Calculations on CsNaZn2P2 (P4mm) with DFT (LDA) (remark: without LO-TO splitting) yield a highest phonon wavenumber at q = 0 (without LO–TO splitting) of 307 cm⁻¹.
With rVV10, we obtain for ZrHf2SSe5 (P3m1) (under an applied pressure of 0.5 GPa) (remark: without LO-TO splitting) a highest phonon wavenumber at q = 0 (without LO–TO splitting) of 302 cm⁻¹.
Calculations on ZrTi2Pt3Si3 (P3m1) with DFT-PBEsol (remark: without LO-TO splitting) yield a highest phonon wavenumber at q = 0 (without LO–TO splitting) of 332 cm⁻¹.
Calculations on CaRuAl2 (P4/mmm) with DFT-HSE06 (remark: without LO-TO splitting) yield a highest phonon wavenumber at q = 0 (without LO–TO splitting) of 402 cm⁻¹.